orthorhombic AgIn (space group Cmmm) was studied in r2SCAN, where its density of states within about 0.2 eV of the Fermi energy equals 0.262 states/eV per atom and its average Fermi velocity equals 12.81 10⁵ m/s.
Within LDA, cubic SrNbO3 (remark: doubtful) is found to have a density of states within about 0.2 eV of the Fermi energy of 0.227 states/eV per atom.